First-principles data

* Mn2Cr3GaS8 (R-3m), neutral Cr vacancy, 28-atom cell, from the pure elements: MACE-MPA-0 (machine-learned potential) E_form 2.53 eV
* TiK₂S₃ (C2/c), point defect V_S× (3-fold site), 24-atom cell, chemical potentials of the pure elements: PBEsol E_form 2.83 eV
* Hf2Zr2S7Se (P3m1), neutral S vacancy (site 6 of 7), 48-atom cell: r2SCAN+D3(BJ) (remark: doubtful: the moment doesn't fit the electron count, so bands are partly filled on this k-mesh) net spin magnetisation per cell 1.778 μB, max. atomic spin moment m_s 0.222 μB
* VSCl (C2/m), sheet, 2 layers: optPBE-vdW max. atomic spin moment m_s 1.871 μB
* V₂Sc₂O₇ (010) (C2/m), film thickness 13.3 Å: HISS (remark: doubtful) ionization energy 5.51 eV
* Mg4Pt2GaSi (P-6m2): HSE06 theoretical band gap E_g 0.00 eV
* CrCo3 (P4/mmm), Zn substituting for Co (next to 8 Co and 4 Cr), 1 in 24: PBEsol energy of substitution 0.20 eV
* Sn₂CuAu (P3m1), point defect As_Sn (site 4 of 8), 1 in every 24 substituted: PET-MAD-S 1.6 (machine-learned potential) energy of substitution 0.34 eV